Simulation summary

ZnSiN2 (space group P3m1), biaxially strained by +1% in the (11-20) plane
functional: GGA-PBE
theoretical Eg: 0.51 eV

zirconium titanium oxide (ZrTi3O8) (space group Cm), ε = +3% along [100], all other strain components zero
functional: GGA-PBE
theoretical Eg^dir: 2.676 eV